Formula, Space group, Case, Functional, Remark, Result
"SnO2(110) (rutile, fluorinated, F coverage 9.3 nm⁻²)", -, "ligand transfer F* + AlCl(CH3)2 → Cl* + AlF(CH3)2, which hands Cl to a top Sn atom (originally bonded to 5 O and 1 F), surface area of 1.29 nm² per cell", RPBE//r2SCAN+rVV10, not checked against measurements; its electronic state is in doubt; sensitive to the slab's thickness, "adsorption energy of the reactant in the initial state, negative when bound -1.07 eV"
TMS-functionalized α-cristobalite SiO2(101) with 2.4 O-TMS and 2.4 OH per nm², -, "F atom (bonded to C of the surface) of reacted ClF3 (split into CH3Cl (with CH3 from the slab, with no bond to the surface), CH3F (with CH3 from the slab, with no bond to the surface) and 2 × F (on Si)), adsorbed at a surface density of 0.61 × 10¹⁴ per cm²", PBEsol ΔSCF on r2SCAN+rVV10 geometries, not checked against measurements; one of several forms of this termination; other products may be lower, ΔBE F 1s vs. gaseous ClF3 reference averaged over 3 F atoms bonded to Cl -1.53 eV
zircon-type hafnium(IV) silicate, -, "F_O–La_Hf complex, minimum-energy configuration at every charge state", HSE06, not checked against measurements, "relaxation volume in charge state 0 17.4 Å^3; slope of the defect formation energy versus biaxial strain in the (001) plane (tensile positive) for charge state 0 -317 meV/%; dE_f/dε for uniaxial stress ∥ [100] (ε > 0 in tension, q = 0, min. over orientations) -164 meV/%; highest slope of formation energy vs. tensile strain among defect orientations, uniaxial stress along [100], charge 0 -137 meV/%"
α-gallium mononitride, -, "N_i–N_i complex, charge +1, C1 symmetry, local vibrational mode: the 2nd highest of 7, shared by the defect's N and N", r2SCAN, -, harmonic wavenumber shift Δν for double ¹⁵N-for-¹⁴N substitution of the defect's two nitrogen atoms -32.3 cm⁻¹; harmonic mode shift Δν on ¹⁵N labelling of one ¹⁴N site 1.40 Å away from the defect N -7.0 cm⁻¹
H-terminated Si(001)-(2×1), -, "band of the antisymmetric stretch of H bonded to two Si (one mode per cell) at the reacting site after the step H* + H* → H2(g) (with both atoms from the first of two neighbouring top atoms that aren't dimerised (SiH-H and SiH-H); each site atom also has an outer H), in-plane cell area of 2.4 nm²", r2SCAN+rVV10, not checked against measurements; the product may have lower forms, IR intensity per cell with the field normal to the surface 7.1 km/mol
hafnium zirconate, Pc, "Cr_Hf defect, polar orthorhombic phase, Hf and Zr in alternate (001) planes, charge +1, spin 1/2, about C1 symmetry, nucleus: Hf with 7 O at 2.09 to 2.26 Å, 3.55 Å from the atom with the most spin", r2SCAN on HSE06 geometries, may be spin-contaminated, net spin within the atom's Voronoi cell 0.004 electrons
amorphous oxide of In and Zn in the atomic ratio 1:3, -, "Zn atom (bonded to 4 O; 2.47 Å from the defect) at interstitial H (charge +1; as a hydroxyl; nearest metals Zn at 2.4 Å, Zn at 2.4 Å, Zn at 2.5 Å, Zn at 2.5 Å and In at 3.0 Å)", LAK on r2SCAN geometries, such values missed their lab check; a learned potential made the glass; includes a lasting rearrangement of the glass, nuclear quadrupole coupling constant C_Q of ⁶⁷Zn 33.6 MHz
"initially bare NiSi(010), in the setting Pnma, whose b is the shortest axis, after adsorbing 28.3 O per nm²", -, "removal of one surface atom as NiO(g), 1.13 nm² cell", rev-vdW-DF2//r2SCAN+rVV10, "not checked against measurements; a rebuilt layer, which a real surface needn't reach; an upper bound; r2SCAN+rVV10's magnetism here may be an artefact; the starting surface has a lower form", "lowest removal energy found among the sites, with any ligands supplied by the surface 7.21 eV"
"hydrogen-terminated Si0.5Ge0.5(100) (2×1 reconstruction, one hydrogen atom at each end of every dimer)", -, "band of the rock of CH3 bonded to Si (the 3rd highest in wavenumber of 3 such; one mode per cell) at the reacting site after the step Si-H* + SiMe3(NMe2) → Si-SiMe3* + HNMe2, in-plane cell area of 1.2 nm²", r2SCAN+rVV10, not checked against measurements; one random arrangement of the alloy; the product may have lower forms, IR intensity per cell with the field normal to the surface 0.0 km/mol
amorphous oxide of In and Ga in the atomic ratio 1:2, -, "O atom (bonded to 1 In and 2 Ga; 3.09 Å from the defect) at interstitial H (charge -1; as a hydroxyl; nearest metals Ga at 2.4 Å, Ga at 2.5 Å, Ga at 2.8 Å, In at 2.9 Å and In at 3.2 Å)", r2SCAN, "such values missed their lab check; a learned potential made the glass; metals trap two of the electrons, and in HSE06 such forms are almost never as stable as charge +1; includes a lasting rearrangement of the glass", electric quadrupole coupling constant C_Q of the O-17 nucleus 5.24 MHz; EFG asymmetry parameter η 0.60
CH3CH2OH(ads) → CH2CH2OH(ads) + H(ads) on Mo(110) at a (CH3)3CN precoverage of 2.9 nm⁻², -, in-plane cell area 1.75 nm², optB88-vdW//rev-vdW-DF2, not checked against measurements, ΔE of reaction with adsorbates at infinite separation -0.19 eV
amorphous indium gallium zinc oxide with an atomic ratio of In:Ga:Zn = 2:1:1, -, "Ga atom (with a share of the trapped electrons; neighbours O at 1.89, 1.94 and 2.01 Å; nearest metal Zn at 2.47 Å; 1.8 Å from the defect) at an O vacancy holding one H (charge -1; as H on metal; the missing O was bonded to 1 In, 1 Ga and 1 Zn; nearest metals Zn at 1.5 Å, Ga at 1.8 Å, In at 2.0 Å, Ga at 2.7 Å and Zn at 3.5 Å)", LAK ΔSCF on r2SCAN geometries, "not checked against measurements; a learned potential made the glass; the structure isn't a minimum in HSE06; it may ionize in a larger cell; metals trap two of the electrons, and in HSE06 such forms are almost never as stable as charge +1; without the cell's charged background, about 0.2 eV higher per unit of positive charge", "Ga 2p chemical shift in binding energy, referenced to the average of all Ga sites in the defect-free film -0.40 eV"
bare Ir(111), -, "ordered monolayer of the phosphonic acid C12H24F3O3P (R-PO(OH)2 → RPO3H* + ½ H2, R = 12,12,12-trifluorododecyl)", rev-vdW-DF2, this kind of calculation missed its lab check, "optimal packing density among 3.14, 3.93 and 4.49 (lowest energy per molecule) 3.93 molecules/nm²"
"hydrogenated amorphous silicon, with 10% H (modelled as H12Si108)", -, "reaction Si-H + NH3 → Si-NH2 + H2 of one molecule with one Si-H bond, at one 1.5 Å bond picked as typical, with the attacked Si bonded to H at 1.50, Si at 2.33, Si at 2.35 and Si at 2.48 Å, and the leaving H to 1 Si, with the molecule beside it, before it reacts", r2SCAN+rVV10, a learned potential made the glass; other bonds change too; the molecule is no longer intact at the start, d(Si–H) between the attacked and leaving atoms 2.56 Å; r(Si_attacked–N_molecule) 1.91 Å; separation between the incoming molecule's N and the transferred H 1.03 Å; internuclear distance r between the leaving and transferred H atoms 2.15 Å
the aqueous equilibrium [Hg(C3H4N2)(H2O)5]²⁺ ⇌ [Hg(C3H4N2)(OH)(H2O)]⁺ + 3 H2O + H⁺, -, "ligand, in any protonation state: pyrazole", LC-ωPBE-D3(BJ)/SMD//B3LYP-D4 with no outer waters and a literature proton hydration energy, the same calculation in ωB97M-V/SMD missed its lab check; the method's mean absolute error on like measurements is 4.1 log units, "dissociation constant (pKa, 25 °C) -4.4"
clean Ru(10-10), -, "ordered monolayer of the carboxylic acid C9H18O2 (R-COOH → RCOO* + ½ H2, R = octyl), grafting density 3.49 molecules/nm², 2 per simulation cell", rev-vdW-DF2, this kind of calculation missed its lab check; such tilts were far too large, average inclination of the tails to the substrate normal 53 deg
bare GaAs(110), -, "etch step (*As)2(*AsH)GaBr → the surface without it + GaBr(g) (GaBr leaving; once the site has reacted with 1 HBr), 1.35 nm² cell", r2SCAN+rVV10, not checked against measurements; a spin crossing wasn't calculated; it's only for a move to another site; the saddle may be that of another motion, overall activation barrier including desorption (largest uphill energy difference from any state to a later one) 2.91 eV
tungsten silicide, I4/mmm, W_Si defect, RPBE + dilute-defect thermodynamics with r2SCAN vibrations, not checked against measurements; may not be converged with the cell's size, "log10 ceq (per lattice site) at 400 °C, stoichiometric composition -30.8; log10 of the equilibrium defect concentration per lattice site at 400 °C with 0.2 at.% excess Si -45.9; log10 of the equilibrium defect concentration per lattice site at 400 °C with 0.2 at.% excess W -2.8"
an O vacancy with added H near the interface of amorphous La2O3 on amorphous SiO2, -, 1.8 Å into the amorphous La2O3 from interface 1, HSE06, one site in one model; not checked against measurements, "dissociation energy for release of a free H atom, defect charge q = 0 in both initial and final states 3.52 eV"
gas-phase dissociative ionization e⁻ + BMe2(dmae) → BMe2 + dmae⁺ (rearranged) + 2 e⁻, -, dmae: 2-dimethylaminoethoxo, r2SCAN-D4//ωB97X-D3(BJ), not checked against measurements, thermochemical onset at 0 K 10.41 eV
amorphous oxide of In and Zn in the atomic ratio 1:5, -, "O atom (neighbours Zn at 1.95 Å (which has 4 O), Zn at 1.96 Å (4 O), Zn at 1.96 Å (4 O), Zn at 1.99 Å (4 O)), defect-free, quenched sample 1, rearranged to a lower-energy structure, broadened by 1 eV, energy axis aligned to the experimental ZnO peak", LAK with a full core hole on r2SCAN geometries, such values missed their lab check; a learned potential made the glass, "rising-edge energy at 0.25 Mb in the O K-edge absorption spectrum 532.51 eV; centre of gravity of the oxygen K-edge X-ray absorption spectrum over 528–548 eV 538.46 eV; O K-edge NEXAFS peak position (1st of 2) 535.4 eV; E_peak (O K-edge XAS, 2nd of 2 peaks) 543.9 eV"
an O vacancy with added 2 F near the interface of SiO2 on the polar faces of 4H-SiC, -, "0.7 Å into the amorphous SiO2 from interface 2, the C face, (000-1), of 4H-SiC against SiO2", HSE06, one site in one model; not checked against measurements, binding energy (positive if bound) relative to 2 separate atoms of interstitial F 7.3 Å into the 4H-SiC (Fermi level at the VBM of 4H-SiC) 7.99 eV; binding energy (positive if bound) relative to 2 separate atoms of interstitial F 7.3 Å into the 4H-SiC (Fermi level at mid-gap of 4H-SiC) 9.25 eV
diamond (carbon), -, "S_C–S_C complex, charge +1, spin 1/2, about C2h symmetry, nucleus: C with 4 C at 1.53 to 1.57 Å, 2.55 Å from the atom with the most spin, mean of 4 alike", r2SCAN on HSE06 geometries, -, net spin within the atom's Voronoi cell 0.004 electrons
amorphous indium gallium zinc oxide with an atomic ratio of In:Ga:Zn = 1:1:2, -, "Zn atom (bonded to 4 O at 1.89 to 2.08 Å), melt-quench model no. 8, without defects", LAK on r2SCAN geometries, such values missed their lab check; a learned potential made the glass, nuclear quadrupole coupling constant C_Q of ⁶⁷Zn 21.3 MHz
"Si2Cl6 adsorbate on the (110) face of fluorinated rutile TiO2, 5.2 terminal F/nm² and 5.2 bridging F/nm²", -, "molecular adsorption, coverage 0.87 nm⁻²", r2SCAN+rVV10, "the surface is metastable, as it has a lower form; at best metastable, as a reacted form is lower in r2SCAN+rVV10", "total Bader charge summed over the adsorbate atoms, net of nuclear charge 0.05 e; change in vacuum level on adsorption -0.01 eV"
amorphous Al2O3 between Ru(0001) electrodes, -, model's only Ru atom bonded to nine Ru and two Al in the electrode in a stack, PBEsol on r2SCAN geometries, "atoms' shifts narrowly missed their lab check; one small model of the interface; the stack has a lower, rebuilt form", initial-state Ru 3d core-level shift relative to the average line inside the electrode -0.33 eV
carborundum, F-43m, "under (110)[1-10] shear, all other stress components relaxed", PBEsol, -, true (Cauchy) shear stress when sheared by 21% 22.3 GPa; true (Cauchy) shear stress when sheared by 24.5% 25.0 GPa; true (Cauchy) shear stress when sheared by 28% 27.7 GPa; true (Cauchy) shear stress when sheared by 31.5% 30.1 GPa; true (Cauchy) shear stress when sheared by 35% 31.8 GPa; true (Cauchy) shear stress when sheared by 38.5% 32.9 GPa
monoclinic hafnium(IV) oxide, P2_1/c, "Al_Hf–Ta_Hf complex, charge +1, spin 1/2, about C1 symmetry, nucleus: O with 3 Hf at 2.03 to 2.16 Å, 2.94 Å from the atom with the most spin", r2SCAN on HSE06 geometries, "a lower, rearranged state exists; in a test radical the isotropic part was over 25% off the all-electron value", ¹⁷O isotropic hyperfine coupling constant -5.04 MHz; anisotropic part b of the ¹⁷O hyperfine interaction (A∥ = a_iso + 2b) -5.30 MHz
rhenium, P6_3/mmc, "Os replacing Re at the I2 fault, (0001) plane,", r2SCAN, -, "Q_Bader(Os), site nearest the fault plane -0.51 e; nearest-neighbour distance of Os at the site closest to the fault plane 2.725 Å; Bader charge of Os far from the fault -0.49 e; shortest interatomic distance to Os at a site far from the fault 2.718 Å; ΔV_rel at a site remote from the fault plane -0.8 Å^3"
amorphous oxide of In and Zn in the atomic ratio 5:1, -, "In atom (neighbours O at 2.11, 2.11, 2.17 and 2.22 Å; H at 1.77 Å; nearest metal Zn at 3.18 Å; 1.77 Å from the defect) at an O vacancy holding one H (charge -1; as H on metal; the missing O was bonded to 3 In; nearest metals In at 1.9 Å, In at 2.0 Å, In at 3.4 Å, In at 3.5 Å and Zn at 3.5 Å)", r2SCAN ΔSCF, "not checked against measurements; a learned potential made the glass; it may ionize in a larger cell; metals trap two of the electrons, and in HSE06 such forms are almost never as stable as charge +1; without the cell's charged background, about 0.2 eV higher per unit of positive charge", "In 3d chemical shift in binding energy, referenced to the average of all In sites in the defect-free film 0.15 eV"
gaseous Sb(SMe)3, -, name: tris(methanethiolato)antimony, B2GP-PLYP-D3(BJ)//ωB97X-D3(BJ), not checked against measurements, ionization energy without geometry relaxation 8.31 eV; adiabatic ionisation potential (AIP) 7.88 eV; adiabatic electron affinity EA_ad 0.74 eV; anion vertical detachment energy 1.94 eV
Ta2N, P-31m, "interstitial P, most stable site, P takes a site of N and pushes that atom out, P next to 6 Ta, host N displaced off the lattice sites", r2SCAN, -, closest P-Ta contact 2.31 Å; distance from P to the nearest ideal N lattice site (vacant) 0.04 Å